Compound, Space group, Theory, Remark, ΔH_mix relative to BaSnO3 (Pm-3m) and SrSnO3 (Pm-3m) [meV per atom]
BaSr2Sn3O9, "P-3m1, no. 164", PBE+D3(BJ), doubtful: the cell and its end members may not have kept one structure, 1.070
ordered Ba0.75Sr0.25SnO3, "Im-3m, no. 229", GGA-PBE, -, 1.821